First-principles data

| Formula | Space group | System | Functional | Remark | Result |
|---|---|---|---|---|---|
| amorphous HfO2 surface bearing 6.7 OH groups per nm² | - | reaction O-H* + HfCl4 → O-HfCl3* + HCl at a full inhibitor layer of CF3COOH (bound by CF3COOH + OH* → C2O2F3* + H2O; 4.2 per nm²), less one molecule per cell,, 1.19 nm² cell | optB88-vdW//r²SCAN+rVV10 | not checked against measurements; from a constrained structure, not a true saddle; one patch of a glass that a learned potential made; the products lie above the transition state | ΔE‡ relative to the separated reactants -0.16 eV; change in transition-state energy on inhibition, inhibited minus uninhibited, most favourable site on each surface 1.33 eV |
| reaction HF + Zr(OH)3(OZrF(OH)2) → ZrF2(OH)2 + Zr(OH)4 in aqueous solution | - | undissociated molecules at 1 mol/L in pure water, no explicit solvent | DLPNO-CCSD(T)/CBS//B3LYP-D4 plus ωB97M-V/SMD solvation | checked against only a few measurements; the continuum hydrates HF too weakly | G(products) − G(reactants) at 25 °C -36.4 kJ mol⁻¹ |
| alpha-SnO | P4/nmm | Mg in an interstitial position (Mg_{i}) | DD-RSH-CAM | - | nearest-neighbor Mg-O distance (charge state +2) 1.96 Å; nearest-neighbor Mg-O distance (charge state +1) 1.98 Å; nearest-neighbor Mg-O distance (charge state 0) 1.99 Å |
| polar Pca2₁ ZrO2 containing Zn on 3.12% of cation sites together with compensating O-site vacancies on 1.56% of O sites | - | stress-free, one quasi-random Zr31ZnO63 cell, uniform polarization reversal through the tetragonal structure | PBEsol | not checked against measurements | barrier height for polarization switching 28.5 meV per formula unit; relative energy of the reversed state (initial state = 0, dopants not redistributed) 7.2 meV per formula unit; half of the polarisation reversal 2P_s along the c-axis 49.8 μC/cm² |
| amorphous InGaZnO4 | - | H atom (neighbours Ga at 1.67 Å (which has 3 O), Zn at 1.69 Å (3 O); nearest O at 2.48 and 2.51 Å; H at 2.27 Å) at an O vacancy holding two H (charge 0; as two H on metals; the missing O was bonded to 3 In and 1 Ga; nearest metals Ga at 1.7 Å, In at 2.1 Å, In at 2.3 Å, In at 2.6 Å and Zn at 3.4 Å) | r2SCAN | such values missed their lab check, which had only other elements; a learned potential made the glass | ²H NMR quadrupolar coupling parameter C_Q 0.095 MHz; η_Q 0.03 |
| an O vacancy with added 2 H near the interface of amorphous Al2O3 on amorphous SiO2 | - | 1.2 Å into the amorphous Al2O3 from interface 1 | HSE06 | one site in one model; a nearby site is lower; a lower state of another sort isn't counted; this method missed its lab check | +2/0 CTL referenced to the VBM of amorphous Al2O3 3.24 eV |
| the reaction CCC* → C2* + C* on Ru/Si-terminated CsCl-type RuSi(110) | - | - | optB88-vdW//rev-vdW-DF2 | the same calculation in rev-vdW-DF2 missed its lab check; the barrier may be too low, as DFT didn't follow the whole path | activation barrier relative to the adsorbed reactant 1.77 eV |
| amorphous Ga-Zn oxide (Ga:Zn = 2:1) | - | Ga atom (neighbours O at 1.91, 1.92, 2.11 and 2.17 Å; H at 1.54 Å; nearest metal Ga at 2.83 Å; 1.54 Å from the defect) at an O vacancy holding one H (charge -1; as H on metal; the missing O was bonded to 3 Ga; nearest metals Ga at 1.4 Å, Ga at 1.6 Å, Ga at 2.2 Å, Ga at 3.4 Å and Zn at 3.4 Å) | HSE06 on r²SCAN geometries | such values missed their lab check; a learned potential made the glass; metals trap two of the electrons, and in HSE06 such forms are almost never as stable as charge +1; the sign means little, as η is near 1 | nuclear quadrupole coupling constant C_Q of ⁷¹Ga -40.4 MHz; η_Q 1 |
| bare TiN(100) | - | tricarbonyl(cycloheptatriene)molybdenum adsorbed, 1.16 nm² cell | transition-state theory on optB88-vdW//r²SCAN+rVV10 | not checked against measurements; the adsorbed molecule has a nearly broken bond | Arrhenius E_a for molecular desorption at 250 °C 2.06 eV; decadic logarithm of the molecular desorption rate constant in s⁻¹ at 150 °C -5.2; decadic logarithm of the molecular desorption rate constant in s⁻¹ at 250 °C -0.4; decadic logarithm of the molecular desorption rate constant in s⁻¹ at 350 °C 2.7; decadic logarithm of the molecular desorption rate constant in s⁻¹ at 450 °C 5.0 |
| bare RuAl(110) | - | O atom (bonded to H and C, and to Ru of the surface) of intact adsorbed CF3COOH, coverage 1.00 per nm² | PBEsol ΔSCF on r²SCAN+rVV10 geometries | its lab check passed, but had no case like this | binding energy E_b of the oxygen 1s level with respect to the Fermi energy after calibration to one experimental line 533.46 eV |
| a-InGaZnO (In:Ga:Zn = 5:1:6) | - | H atom (neighbours Ga at 1.65 Å (which has 3 O), In at 1.88 Å (4 O); nearest O at 2.72 and 2.77 Å) at an O vacancy holding two H (charge +1; as two H on metals; the missing O was bonded to 2 In and 1 Ga; nearest metals Ga at 1.7 Å, In at 2.1 Å, Zn at 3.1 Å, In at 3.3 Å and Zn at 3.3 Å) | HSE06 on r²SCAN geometries | a learned potential made the glass; the structure isn't a minimum in HSE06; this form is never the stable one in HSE06 | isotropic hyperfine coupling a_iso(¹H) 2.5 MHz; ¹H hyperfine interaction along the principal axis of weakest coupling -0.3 MHz; principal value of A(¹H) with the second-largest magnitude 0.5 MHz; principal value of A(¹H) with the largest magnitude 7.5 MHz |
| Si32C16O48H32 model of organosilicate glass (SiCOH) in which one bridge in four is CH2 | - | one NO molecule | r²SCAN on r²SCAN+rVV10 geometries | not checked against measurements; the glass is a bond-switching model; the search can miss sites where the gas takes an electron or reacts; in some cells a lower site may be missing | solution energy E_sol at the lowest-energy site (gas-phase reference, negative = bound, median over 5 simulation cells) -0.12 eV |